PBEsol run on ScSbSe2Te, sheet finished: mean distance to the nearest neighbour = 2.754 Å, height between the outermost atoms = 6.726 Å, lattice constant a = 4.019 Å, mean distance from the Sc site to its 6 nearest neighbours = 2.816 Å
PBEsol run on elpasolite Cs2AgSbCl6, strained +5.4% in shear between [110] and [001] finished: mean distance to the nearest neighbour = 2.844 Å, shortest distance from Sb to its first shell of neighbours = 2.638 Å, longest distance from Sb to its first shell of neighbours = 2.639 Å
rVV10 run on WZr3S2Se6 (P3m1), at the lattice parameters of WMo3S2Se6 finished: mean distance to the nearest neighbour = 2.596 Å, mean distance from the Zr site to its 6 nearest neighbours = 2.641 Å
PBE run on ordered Sn0.5Ge0.5Se (R-3m), +1.5% [1-100] uniaxial strain, lateral dimensions fixed finished: mean distance to the nearest neighbour = 2.906 Å, shortest distance from Sn to its first shell of neighbours = 3.010 Å, longest distance from Sn to its first shell of neighbours = 3.030 Å